Ni2ReSn (Fm-3m, #225)
functional: PBEsol
density of states within about 0.2 eV of the Fermi energy: 1.117 states/eV per atom
average band velocity magnitude at EF: 2.211 10⁵ m/s
spin polarization near the Fermi level: -12.90 %
largest local magnetic moment (spin contribution): 0.691 μ_B

NaLi2Te3 (P-62m, #189)
functional: MACE-MPA-0 (machine-learned potential)
cell volume per atom: 29 Å³ per atom

Na3In (Fm-3m)
functional: LDA
cell volume per atom: 27 Å³ per atom

WMoSe2Te2 (P3m1, #156), ε_biax = -1% in the (0001) plane
functional: GW (G₀W₀@PBE)
theoretical min. direct gap: 1.619 eV

VMn2Sn (Ama2, #40)
functional: PBEsol
remark: doubtful: it includes the strain energy of another functional's geometry
formation energy from the elements: 0.0 eV/atom

Mg4CGe (P4/mmm, #123)
functional: PBEsol
remark: without LO-TO splitting
maximum zone-center phonon frequency (no LO-TO splitting): 380 cm⁻¹

LiBiO3 (R-3c)
functional: PBEsol
electron band mass: 0.52 m₀

Cu5Pt3Ni2 (P2/m, #10)
functional: LDA
theoretical Eg: 0.0 eV